Calculated properties

[scalar-relativistic r2SCAN] isolated neutral S–Nb atom pair, lowest electronic state found, relative to the separated-atom limit (remark: not checked against measurements): interatomic potential energy U(r) at r = 1.8 Å = -3.122 eV, interatomic potential energy U(r) at r = 2 Å = -5.158 eV
[r2SCAN meta-GGA] TaN (P-6m2), WC-type structure, under a constant hydrostatic tension of 2 GPa, in tension along [0001], other stresses relaxed, stress and strain counted from the hydrostatic state: ΔH at tensile strain ε = 15% = 476.6 meV/atom
[r2SCAN+rVV10 with HSE06 band edges] 2H-molybdenum(IV) sulfide, Co_Mo center, chemical potentials referenced to the elemental phases (remark: not checked against measurements): E_form (E_F at midgap) = 4.12 eV, q minimizing the formation energy E_f(q) at E_F = E_g/2 above the VBM = -1 e
[CCSD(T)//ωB97X-D3(BJ)] gas-phase dissociation GaMe(NMe2) → Ga(NMe2) + CH3 (remark: not checked against measurements): 0 K bond dissociation energy = 1.09 eV
[ωB97M-V//ωB97X-D3(BJ)] ion-pair production in the gas phase (e + W(CO)5(PH3) → CO⁺ + W(CO)4(PH3)⁻ + e) (remark: not checked against measurements): thermodynamic threshold energy at 0 K = 14.43 eV
[ωB97M-V//ωB97X-D3(BJ)] gas-phase reaction e + (CF3CO)2O → CF3CO⁺ + CF3CO2 + 2e, parent molecule: trifluoroacetic anhydride: thermodynamic threshold energy at 0 K = 12.48 eV
[rev-vdW-DF2] solid Ti(C13H14)(OMe)(Me) (C13H14 has SMILES CC(C)(c1ccc[cH-]1)c1ccc[cH-]1), molecular crystal, P21/c symmetry, primitive-cell Z = 4, hypothetical structure with the Zr analogue as template: average length of the Ti–O bonds = 1.844 Å, average length of the Ti–C bonds = 2.390 Å, min. intermol. C-H dist. = 2.67 Å, min. intermol. O-H dist. = 2.42 Å, min. intermol. H-H dist. = 2.14 Å
[PBEsol ΔSCF on r2SCAN+rVV10 geometries] bare (0001)-oriented ruthenium surface, Mo atom (in Cl4Mo; bonded to 4 Cl, and to Ru of the surface) of the adsorbed product of the step MoCl5 → MoCl4* + Cl*, coverage = 0.99/nm2 (remark: its lab check passed, but had no case like this; its calibration, in a metal, may not carry over; the product may have lower forms; about the mean of a spin-split line; less sure for a transition metal in a compound): Mo 3d5/2 binding energy (referenced to the Fermi level, calibrated to one measured line) = 228.10 eV
[rev-vdW-DF2//r2SCAN+rVV10] W (110), bare, MoCl5 adsorbed on a full inhibitor layer of acetic acid (bound by AcOH → C2H3O2* + ½ H2; 7.4 per nm²), 1.48 nm² of surface per supercell (remark: not checked against measurements; the adsorbed precursor is ionized, so this holds only at about one per cell): energy change on adsorption of the intact molecule (negative if bound) = -1.46 eV
[r2SCAN+rVV10] Si(100)-(2×1), with one OH and one H on each dimer, and every OH on the same side of the row, loss peak (mostly the Si-H stretch of SiH bonded to three Si) in the infrared difference spectrum (after less before, reacting groups only, field normal to the surface, 20 cm-1 line width) of the step O-H* + MoO2Cl2 → O-MoO2Cl* + HCl, 1.2 nm² cell (remark: the product may have lower forms): harmonic wavenumber = 2149 1/cm
[r2SCAN meta-GGA] oxygen-doped wurtzite GaN (12.5% of the anion sites) with 4.17% compensating cation vacancies, unstrained Ga46N42O6 supercell (remark: not checked against measurements): ε_11^S (static, ⊥ c) = 9.24, static dielectric tensor component ε_33 at fixed strain = 10.47
[r2SCAN-D4//ωB97X-D3(BJ)] gas-phase dissociative ionization e⁻ + SiMe2(nBu) → SiMe2⁺ + nBu + 2 e⁻ (remark: not checked against measurements): thermodynamic threshold energy at 0 K = 10.11 eV